{"formula": "CuMg3O4", "sg": "I4/mmm", "xc": "HSE06", "maximum phonon frequency ω_max at Γ (HSE06, no NAC) [1/cm]": 543, "HSE06 integrated intensity of the strongest infrared band [km/mol per formula unit]": 2062, "summed intensity of all IR-active modes per unit volume with the HSE06 hybrid functional [km/mol per Å³]": 65.70, "HSE06 intensity of the strongest IR band as a share of the total IR intensity [%]": 42, "position of the strongest IR peak (HSE06) [1/cm]": 421}
{"formula": "VS", "sg": "P63/mmc", "case": "temperature: 300", "xc": "r2SCAN+rVV10", "four-phonon scattering fraction for heat-carrying modes at 300 K from the Boltzmann transport equation with r2SCAN [%]": 5.0, "mean free path above which phonons carry half of the heat at 300 K (Boltzmann transport, r²SCAN) [nm]": 67.5}
{"formula": "orthorhombic SrSnO3", "sg": "Pnma", "case": "(012) surface", "xc": "r2SCAN", "surface formation energy [J/m²]": 1.51}
{"formula": "Fe3CoSi4", "sg": "#1", "xc": "r2SCAN", "density [g/cm^3]": 6.51, "energy above the convex hull of competing phases [meV per atom]": 0, "cohesive energy Ec [eV atom⁻¹]": 5.01, "electronic density of states at the Fermi level N(EF) [per eV per atom]": 0.17}
{"formula": "MgTe2", "sg": "#58", "xc": "r2SCAN+rVV10", "bulk elastic modulus [GPa]": 42}
{"formula": "VGa3Sb4", "sg": "P-43m", "xc": "HSE06", "calculated energy band gap [eV]": 1.28}
{"formula": "Ba3Sc2IrO9", "sg": "#164", "xc": "r2SCAN", "shear modulus of elasticity [GPa]": 85, "Young's modulus [GPa]": 212}
{"formula": "Co3IrGe3Sb6Te3", "sg": "#148", "xc": "r2SCAN", "cell volume per atom [Å³ per atom]": 22.6}
{"formula": "Ca2Cu3O5", "sg": "Cmmm", "xc": "a learned potential, quasi-harmonic to first order, on a structure that the potential relaxed and DFT didn't", "average linear thermal expansion coefficient at 300 K (machine-learning potential) [ppm/°C]": 12.2, "average Grüneisen parameter at 300 K from a machine-learning potential": 1.41, "constant-volume temperature derivative of pressure at 300 K from a machine-learned force field [MPa/K]": 4.04, "MLIP-predicted coefficient of thermal expansion αa at 300 K [ppm/°C]": 6.5, "linear thermal expansivity parallel to b at T = 300 K (machine-learned force field) [ppm/°C]": 5.7, "coefficient of linear thermal expansion parallel to c at 300 K (machine learning force field) [ppm/°C]": 24.2}
{"formula": "Ba15SrBi8Al8O48", "sg": "#216", "xc": "r2SCANh", "calculated energy band gap [eV]": 1.27}
{"formula": "LaFe3CoSb12", "sg": "#148", "case": "temperature: 300", "xc": "r2SCAN", "lattice thermal conductivity along [001] at 300 K obtained by solving the BTE with r2SCAN force constants [W/(m K)]": 3.88, "experiment": "LaFe3CoSb12 (Im-3): thermal conductivity 1.6 W/(m K) (300 K)"}
{"formula": "Cs2NaZrTeI5", "sg": "#79", "xc": "HSE06", "calculated Eg (direct) [eV]": 2.33, "calculated electronic band gap Eg with SOC included [eV]": 2.13}
{"formula": "Sc3As2Te", "sg": "#164", "case": "spin-orbit: if heavy", "xc": "Ziman's formula (on r2SCAN's electron-phonon coupling, with PBEsol's spin-orbit correction)", "temperature coefficient of the phonon-limited resistivity at 300 K (r2SCAN, with any spin-orbit correction) [% per K]": 0.380}
{"formula": "Sr2Pt7AlAs3", "sg": "I-4m2", "xc": "r2SCAN", "formation energy per atom [eV atom⁻¹]": -0.85}
{"formula": "Li2PbSnTe3", "sg": "R-3m", "xc": "r2SCAN+rVV10", "calculated energy band gap [eV]": 0.76}
{"formula": "LaCu3Mo6As2S6", "sg": "#148", "xc": "r2SCAN", "shear modulus of elasticity [GPa]": 44, "Young's modulus [GPa]": 116}
{"formula": "InPb2Bi", "sg": "#139", "xc": "r2SCAN", "formation energy per atom [eV atom⁻¹]": 0.04}
{"formula": "LiSc2Zn4Al", "sg": "P4/mmm", "case": "(112) surface", "xc": "PBEsol", "surface formation energy [J/m²]": 1.31}
{"formula": "NiMnO2", "sg": "R-3m", "xc": "r2SCAN+U", "density [g/cm^3]": 6.06, "energy above the convex hull of competing phases [meV per atom]": 11}
{"formula": "Y3Zr2In3", "sg": "#193", "xc": "r2SCAN", "max. atomic moment [Bohr magnetons]": 0.64, "saturation magnetisation μ_0M_s [T]": 0.00, "abs(P(EF)) [%]": 0.00, "energetic preference for ferromagnetism over the lowest-lying alternative ordering [meV per magnetic atom]": -32}
{"formula": "Al7Ge2Si5Se6", "sg": "#156", "xc": "PBEsol", "density [g/cm^3]": 3.31, "energy above the convex hull of competing phases [meV per atom]": 62, "electronic density of states at the Fermi level N(EF) [per eV per atom]": 0.09}
{"formula": "Ta5AlGe2", "sg": "I4/mcm", "case": "wavelength: 1240, thickness: 10", "xc": "r2SCAN", "minimum plasma energy over polarizations [eV]": 2.40, "middle principal plasma frequency normalised by the highest": 0.92, "power reflection coefficient at 1240 nm [%]": 63, "Q_LSP (−ε′/ε″) at 1240 nm": 0.00, "CIE 1976 lightness (L*)": 76, "CIELAB red–green component": -1}
{"formula": "MgAlIrS4", "sg": "#74", "xc": "r2SCAN", "net spin moment [μB per atom]": 0.00}
{"formula": "Ca2ScO3", "sg": "#71", "xc": "r2SCAN with the coupling to phonons", "electronic heat capacity coefficient calculated with r2SCAN, after any correction for spin-orbit interaction [mJ/(mol K²)]": 5.22}